We ran RPBE on the (010) surface of orthorhombic PtSi (Pnma) (7.3 Å film) (remark: doubtful: it includes the strain energy of another functional's geometry) and found that its γ_surf is 1.3 J m-2.
We ran MACE-MPA-0 (machine-learned potential) on a ferroelectric orthorhombic HfO2(1 0 0) slab (7.9 Å slab) and found that its γ_surf is 1.0 J m-2.